Crystal & System & Functional & Remark & a$_{iso}$(⁹¹Zr) [MHz] \\
\hline
monoclinic zirconium dioxide & Si$_{Zr}$-C$_{O}$ pair, charge +3, spin 1/2, on the O site with 3 Zr at a mean 2.09 Å, about C1 symmetry, nucleus: Zr with 6 O at 2.02 to 2.26 Å and 1 C at 2.73 Å, 2.73 Å from the atom with the most spin & HSE & the isotropic part is numerically unsure by about 3 MHz; the isotropic part lacks core polarization & 14.9 \\